First-principles data

PET-OMat-S (machine-learned potential) run on ordered GaP0.2As0.8 in I-4, +0.75% (001) biaxial strain finished: strain energy = 0.873 meV per atom, average in-plane normal stress (+ tensile, − compressive) = 0.787 GPa